Calculated properties

Calculations on Heusler Ni₂NbSn with r²SCAN yield an occupation n_5p per Sn atom of 3.1 and a mean energy of the filled tin 5p states measured from the Fermi level of -4.58 eV.
Calculations on Ag2MnGeTe4 [Pmn21] with r2SCAN+rVV10 yield a Ge–Te nearest-neighbor distance of 2.59 Å, a Mn–Te nearest-neighbor distance of 2.69 Å and an Ag–Te nearest-neighbor distance of 2.74 Å.
Calculations on InSbSe [Pm] with r2SCAN+rVV10 yield a mean Bader atomic volume of indium of 23.6 Å³, a mean Bader atomic volume of antimony of 41.2 Å³ and a mean Bader atomic volume of selenium of 35.0 Å³.
Calculations on Na₃LiPu₂O₆ [C2/m] with r2SCAN shifted to the HSE06 gap yield a threshold energy for direct absorption of 1 per micrometer of 2.98 eV, a calculated onset–gap separation (E_onset − E_gap) of 0.03 eV, a threshold energy for direct absorption of 10 per micrometer of 3.09 eV, a direct absorption coefficient at 589 nm of 0.00 per μm and an ideal solar cell efficiency η (thickness L = 0.5 μm, direct absorption) of 4.7 %.
Calculations on CaAu₂Sb₂ [P2₁/m] with r2SCAN+rVV10 yield an occupation n_5d per Au atom of 9.7, a mean energy of the filled gold 5d states measured from the Fermi level of -5.18 eV, an occupation n_5s per Sb atom of 1.8, a mean energy of the filled antimony 5s states measured from the Fermi level of -9.83 eV, an occupation n_5p per Sb atom of 3.8 and a mean energy of the filled antimony 5p states measured from the Fermi level of -3.50 eV.
Calculations on Na₂MgMoO₄ [P2/m] with r2SCAN+U yield an E_form of -2.25 eV atom⁻¹.
Calculations on Pt5Ga3 [Cmmm] with r²SCAN yield a spectral reflectance R(λ) at 450 nm of 58 %, a spectral reflectance R(λ) at 550 nm of 52 %, a spectral reflectance R(λ) at 633 nm of 50 % and a spectral reflectance R(λ) at 650 nm of 50 %.
With r²SCAN, we obtain for Ta4Mo5 [I4/mmm] a Fermi-level DOS including spin-orbit effects of 0.52 per eV per atom.
With r²SCAN, we obtain for Li₃TeS₃Br [R3m] a Vzz(Li) of 0.046 ×10²¹ V/m², a Li quadrupolar asymmetry parameter ηQ of 0.57, a magnitude of e²qQ/h at the Li site of 0.045 MHz, a highest Li NQR frequency of 0.024 MHz, a Vzz(Te) of -38.0 ×10²¹ V/m² and a Te quadrupolar asymmetry parameter ηQ of 0.00.
With r²SCAN, we obtain for Pd₂Zn₃Al [C2/c] an interband imaginary permittivity ε″ at 0.5 eV of 61, an interband imaginary permittivity ε″ at 0.75 eV of 34, an interband imaginary permittivity ε″ at 1 eV of 24, an interband imaginary permittivity ε″ at 1.25 eV of 28, an interband imaginary permittivity ε″ at 1.5 eV of 20 and an interband imaginary permittivity ε″ at 2 eV of 13.
With r²SCAN, we obtain for HfRuPdGa [I-4m2] a calculated VBM–CBM gap of 0.00 eV.
Calculations on NaHoCdCl₆ [P3̄1c] with r2SCAN+rVV10 yield an average volume per atom of 25.9 Å^3/atom.